1. PdSnF6 (space group #163): r2SCAN meta-GGA magnetic moment 0.00 μB/atom